1. gaseous GaMe3(AsH3)⁺, doublet, cation of: (arsine)trimethylgallium: ωB97X-D3(BJ) largest C-Ga-C angle 143 degrees